| Formula | Space group | Case | Method | Remark | Distance between the Pt-Pt neighbours that the load stretches most (at 17.5% shear strain) [Å] |
|---|---|---|---|---|---|
| Pt | No. 225 | shear plane (110), shear direction [001], remaining stresses zero | DFT-r2SCAN | a lower, probably false magnetic state was set aside; past the first instability in r2SCAN | 3.054 |